DFT results

| Crystal | Space group | Functional | Shear elastic modulus [GPa] | Elastic modulus [GPa] |
|---|---|---|---|---|
| InO(NO3) | R-3 | r²SCAN+rVV10 | 18 | 45 |
| trigonal Fe$_{10}$Co$_3$Si$_{11}$ | P3, trigonal | DFT-r2SCAN | 129 | 324 |
| tetragonal YHf | P4/nmm, tetragonal | r²SCAN+D4 | 30 | 78 |
| Rh2Te | I4/mmm | DFT-r2SCAN | 53 | 144 |
| hexagonal Mg$_2$W$_3$O$_8$ | P6$_3$mc, hexagonal | DFT-r2SCAN | 86 | 223 |
| rhombohedral Bi$_2$SiTe$_4$ | R-3m, rhombohedral | r²SCAN+rVV10 | 23 | 55 |
| tetragonal Be$_3$As$_2$Se$_2$ | I4$_1$/amd, tetragonal | DFT-r2SCAN | 57 | 137 |
| monoclinic hafnium molybdate | C2/c, monoclinic | DFT-r2SCAN | 48 | 126 |